r2SCAN meta-GGA predicts that NbCu2CoAl2 intermetallic (Pmma) (-2% [010] uniaxial strain) has a N(E) within ~0.4 eV of EF of 0.523 states/eV per atom, an E_strain of 1.773 meV/atom and a uniaxial stress σ (positive in tension) of -1.921 GPa. BEEF-vdW gives Ta2MoSi5C8 (R3m) a N(E) within ~0.4 eV of EF of 0.335 states/eV per atom. LDA+SOC gives MnCo2Ni9 (P4/mmm) (at 4 GPa) (remark: doubtful) a N(E) within ~0.4 eV of EF of 1.374 states/eV per atom. GGA-PBEsol gives Cs3RbIr2Cl2Br10 (Pmm2) (under 4 GPa) a N(E) within ~0.4 eV of EF of 0.643 states/eV per atom. rev-vdW-DF2 gives V2Nb2S5Se3 (Pm) (no spin) a N(E) within ~0.4 eV of EF of 0.624 states/eV per atom and an energy relative to the ferromagnetically initialized configuration of 8.70 meV per V atom. DFT-LDA gives Hf2NbTe6 (P-31m) (P-31m order with 33% unlike pairs) a N(E) within ~0.4 eV of EF of 0.470 states/eV per atom. SCAN+rVV10 predicts that gold zinc arsenide (AuZnAs) (P-43m) (remark: doubtful) has a N(E) within ~0.4 eV of EF of 0.416 states/eV per atom. optB88-vdW predicts that barium zinc gallium germanide (BaZnGa2Ge) (C2) has a N(E) within ~0.4 eV of EF of 0.309 states/eV per atom. GGA-PBEsol predicts that CoRu5Sn6 intermetallic (C2/m) (ε_biax = +2.4% in the (001) plane, all other strains zero) has a N(E) within ~0.4 eV of EF of 1.115 states/eV per atom, a DOS spin polarization near EF of -27.17 %, a largest local spin magnetic moment μ_spin of 1.278 Bohr magnetons, an E_strain of 20.98 meV/atom and an average in-plane stress (σxx + σyy)/2 (tensile > 0) of 6.845 GPa. GGA-PBEsol predicts that hafnium palladium silicide (HfPd9Si2) (P4/mmm) has a N(E) within ~0.4 eV of EF of 0.377 states/eV per atom, an isotropic shear modulus μ (Hill approximation) of 79.21 GPa, an isotropic Young's modulus in the Voigt–Reuss–Hill (VRH) scheme of 210.6 GPa, an elastic stiffness c11 of 279.0 GPa, an elastic stiffness c12 of 172.1 GPa and an elastic stiffness c13 of 166.4 GPa. OFR2 gives Nb2Cu3Ir (P63/mmc) a N(E) within ~0.4 eV of EF of 0.905 states/eV per atom. GGA-PBEsol predicts that NbSnSi6C4Ge4 (Amm2) has a N(E) within ~0.4 eV of EF of 0.369 states/eV per atom.